Simulation summary

According to r2SCAN with HSE06 band edges, C at the O position (C<sub>O</sub>) in laurionite-type Pb(OH)I has a transition level above valence band (+1/0) of 1.81 eV, a transition level below conduction band (+1/0) of 1.87 eV, a transition level above valence band (-1/-2) of 2.11 eV and a transition level below conduction band (-1/-2) of 1.57 eV. At the r2SCAN+rVV10 level, AgIn2PSe2 [I-4m2] shows a rms displacement along one axis at 298 K (Ag) of 0.222 Å, a rms displacement along one axis at 298 K (In) of 0.126 Å, a rms displacement along one axis at 298 K (P) of 0.119 Å and a rms displacement along one axis at 298 K (Se) of 0.148 Å. At the r2SCAN meta-GGA level, O5 Ta2 [C2/m, monoclinic] shows a rms displacement at 298 K (Ta, a) of 0.059 Å, a rms displacement at 298 K (Ta, b) of 0.060 Å, a rms displacement at 298 K (Ta, c) of 0.052 Å, a rms displacement at 298 K (O, a) of 0.087 Å, a rms displacement at 298 K (O, b) of 0.101 Å and a rms displacement at 298 K (O, c) of 0.081 Å. According to r2SCAN with HSE06 band edges, Cd at the Ag position (Cd<sub>Ag</sub>) in Ag1 K1 O1 [I4/mmm, tetragonal] (in the growth environment that most promotes this defect) has a formation energy with Fermi level at valence band top (charge +1) of -0.50 eV.